Simulation summary

According to PET-OMAD-S (machine-learned potential), C2HfTa2V (Pm, No. 6) (remark: doubtful: the cell is unstable against strain in DFT) has a G_Hill of 87.86 GPa, an E_Hill of 229.5 GPa, a νH of 0.306, a vL (polycrystal) of 4.975 km s⁻¹, a transverse acoustic velocity vT in polycrystalline form of 2.631 km s⁻¹ and a θD from the mean sound velocity of 368.5 K.

According to PBEsol, Al3RuTaTi (Amm2, No. 38) has a B0 of 162 GPa.

At the HISS+SOC level, Cs4ZnP2 (R-3m) shows a calculated lowest direct bandgap of 1.990 eV.

According to HSE06, Au3Ca2Si (R-3m, No. 166) has a calculated electronic band gap of 0.00 eV.

At the PET-MAD-S 1.6 (machine-learned potential) level, Ge2HfTi2V (P-4m2, No. 115) shows a lowest q = 0 optical phonon frequency ν_opt (minus sign if imaginary) of 108.3 cm^-1.

At the PBEsol level, ordered Rb0.8Li0.2H (R-3m, No. 166) shows a calculated electronic band gap of 2.62 eV.

According to r²SCAN, AsAu2Cs3NaP (Pm, No. 6) has a ΔHf of -0.55 eV atom⁻¹.

At the HSE03 level, C3Pb2Si (P3m1, No. 156) shows a calculated electronic band gap of 0.00 eV.

According to HSE12, Nb2Pd (I4/mcm, No. 140) (in the unit cell of Nb2Ni) has a calculated electronic band gap of 0.00 eV.

According to PBEsol, Na2In3Br5 (C2/m) has a direction-averaged hole mass mh (harmonic mean) of 0.981 mₑ, a G_Hill of 7.07 GPa, an E_Hill of 18.80 GPa, a νH of 0.329 and a vL (polycrystal) of 2.555 km s⁻¹.

According to r²SCAN, BMg2N3Zn (P6_3/mmc, No. 194) has a calculated electronic band gap of 1.25 eV.

At the r²SCAN level, BiLaNa2S4 (P2/m, No. 10) (uniaxial [100] strain of +0.5%) shows an atomic volume of 24.8 A^3/atom.

According to HSE06, CoTiW2 (Imm2, No. 44) has an atomic volume of 14.8 A^3/atom.

According to r²SCAN, ordered NbW0.5Mo0.5 (P4/mmm, No. 123) has a DOS within ~0.2 eV of EF of 0.596 states/eV per atom, an average electron speed at the Fermi level of 7.452 10⁵ m/s, a directionally averaged bare plasma frequency of 7.971 eV, a ħω_p,ab of 8.012 eV, an unscreened plasma frequency along c of 7.888 eV and a ρ0λ averaged over transport directions of 7.107 10⁻¹⁶ Ω m².

At the r²SCAN level, S2SeSn6Te3 (C2/m, No. 12) shows a D_calc of 5.976 g/cm³, a mean nearest-neighbour distance of 2.997 Å, a unit-cell parameter a of 7.513 Å, a unit cell dimension b of 13.02 Å, a c-axis length of 7.467 Å and a β (conventional cell) of 109.6 degrees.

According to PBEsol, ordered Cd0.8Zn0.2Te (Imm2, No. 44) (remark: without LO-TO splitting) has a highest Γ-point phonon frequency of 175 cm^-1.